{"compound": "Au-Ag compound Au3Ag", "space_group": "R-3m", "method": "r²SCAN", "remark": "doubtful", "electronic density of states near the Fermi level (within about 0.4 eV) [states/eV per atom]": 0.333}